Calculated properties

Task: estimate the r²SCAN result for an O atom (bonded to 1 In, 1 Ga and 1 Zn; 2.85 Å from the defect) at an O vacancy holding one H (charge +1; as H on metal; the missing O was bonded to 1 In, 1 Ga and 1 Zn; nearest metals Zn at 1.9 Å, Ga at 2.0 Å, In at 2.2 Å, Ga at 2.6 Å and Ga at 2.9 Å) in glassy InGaZnO4 (remark: such values missed their lab check; a learned potential made the glass).
Answer: ¹⁷O QCC (C_Q) 5.15 MHz and EFG asymmetry parameter η 0.09